| crystal | functional | remark | d_min(Cl–Mo), adsorbate Cl to surface Mo [Å] | Cl–H bond distance in the adsorbate [Å] |
|---|---|---|---|---|
| HCl on the (321) surface of molybdenum | rev-vdW-DF2 | some starts fell apart, so it may be short-lived | 2.63 | 1.32 |